Calculated properties

Q: What does PBEsol give for the (100) face of Be₄B (space group P4/nmm, tetragonal) (8.3 Å film)?
A: The surface energy is 2.24 J/m².

Task: estimate the MS1 result for the (001) face of Ba₄SiCl₄ (space group C2/m, monoclinic) (9.7 Å film) (remark: doubtful: it includes the strain energy of another functional's geometry).
Answer: surface energy 0.11 J/m²

Task: estimate the r2SCAN result for the (100) face of Zr₂WGe₂ (space group P4/mbm, tetragonal) (6.8 Å film).
Answer: surface energy 2.38 J/m²

Q: What does optB88-vdW give for the (110) surface of WRu2Zn (space group P4/mmm) (8.6 Å film) (remark: doubtful: it includes the strain energy of another functional's geometry)?
A: The surface energy is 2.41 J/m².